{"formula": "gas-phase reaction [InMe2I]2 → 2 InMe2I", "xc": "r²SCAN-D4//PBE0-D3(BJ)", "298 K dissociation enthalpy [kJ/mol]": 113.6}
{"formula": "isolated neutral Na–Rb diatomic system", "case": "lowest state found, classical two-body scattering using the repulsive portion of V(R), COM collision energy", "xc": "scalar-relativistic LDA", "remark": "not checked against measurements", "MTCS at 100 eV [Å²]": 3.38, "MTCS at 300 eV [Å²]": 1.87, "MTCS at 1000 eV [Å²]": 0.919, "MTCS at 3000 eV [Å²]": 0.414}
{"formula": "β-Si3N4(0001) with 6.0 NH2 and 6.0 NH per nm²", "case": "O atom (in C4H10AlO; bonded to C and Al; accepting 3 H bonds from N) of the adsorbed product of the step N-H* + AlMe2(OiPr) → N-AlMe(OiPr)* + CH4, coverage 0.67 per nm²", "xc": "r²SCAN+rVV10", "remark": "the product may have lower forms", "r(O-C) [Å]": 1.43, "r(O-Al) [Å]": 1.80, "shortest H···acceptor distance among hydrogen bonds accepted from N [Å]": 1.89, "z coordinate relative to the highest non-hydrogen atom of the slab without adsorbate [Å]": 0.7}
{"formula": "amorphous SiO₂ bearing 4.1 silicon-bound CH₃ groups per square nanometer", "case": "F atom (bonded to C of the surface) of reacted XeF2 (split into Xe (with no bond to the surface), CH3F (with CH3 from the slab, with no bond to the surface) and F (on Si)), surface coverage 0.69 nm⁻²", "xc": "PBEsol ΔSCF on r²SCAN+rVV10 geometries", "remark": "its lab check passed, but had no case like this; one small patch, and a learned potential made the glass; other products may be lower", "F 1s core-electron binding energy (CEBE) from the adsorbate-free substrate's vacuum level on a scale anchored to one measured line [eV]": 691.39}
{"formula": "interstitial Ru in amorphous Y₂Si₂O₇", "case": "charge state -1, averaged over the lowest-energy site in each cell", "xc": "r²SCAN", "remark": "a learned potential made the glass", "Bader charge on the Ru atom [e]": -0.41, "net magnetic moment (spin) [μ_B]": 1}
{"formula": "hcp Ru", "sg": "P63/mmc", "case": "Be on Ru's site", "xc": "GGA-PBEsol", "remark": "this method missed its lab check", "relaxation volume ΔV_rel [Å3]": -2.9, "formation energy sensitivity to equibiaxial tensile strain in the (001) plane, ∂E_form/∂ε [meV/%]": 102, "strain coefficient of the formation energy for uniaxial stress along [100], tension positive [meV/%]": 38}
{"formula": "gas-phase dissociative electron attachment e⁻ + AlH(NHMe) → AlH + NHMe⁻", "xc": "ωB97M-V//ωB97X-D3(BJ)", "remark": "not checked against measurements", "thermodynamic energy threshold E_thr at 0 K [eV]": 2.20}
{"formula": "thermal ALD of TaSi₂ on Si-terminated TaSi₂(101̄2) using Ta(CH₃O)₅ and then Si₃H₈", "case": "doses: 10 Pa for 2 s then 100 Pa for 10 s, with 5 s purges", "xc": "a mean-field microkinetic model on optB88-vdW//rev-vdW-DF2 (worse than guessing on published processes)", "remark": "this model missed its lab check; growth from the precursor alone may be false; the model has no sink for the precursor's carbon, so any that stays limits growth; saturation is unsure, as dense layers rebuild the surface; no growth of TaSi2, with solid C favoured; that may be false, as this functional puts deposition too far uphill; not yet steady", "net growth per cycle (GPC) of Si at 300 °C [atoms/nm²]": 0.0083, "net growth per cycle (GPC) of Ta at 300 °C [atoms/nm²]": 0.00}